InGa₄As₅ (Imm2, orthorhombic)
functional: PET-OMat-S (machine-learned potential)
remark: without LO-TO splitting
top zone-centre optical mode: 249 cm^-1

SnCSi (Imm2, orthorhombic), (001) plane strained biaxially by +1.2%
functional: LDA
electronic density of states near the Fermi level (within about 0.2 eV): 0.175 states/eV per atom
strain energy E_s: 2.797 meV atom⁻¹
average in-plane stress (tensile positive): 2.173 GPa

Cs₂AuBi (Cmcm, orthorhombic)
functional: r2SCAN
cell parameter a: 11.93 angstrom
cell length b: 8.013 angstrom
length of lattice vector c: 7.465 angstrom
volumetric mass density: 6.252 g/cm³
mean NN distance: 3.206 angstrom
mean separation ⟨d⟩ between cesium and its 2 closest neighbors: 3.662 angstrom

CaMnSiCO₆ (R3, rhombohedral)
functional: DD-RSH-CAM
net magnetization: 0.50 μB per atom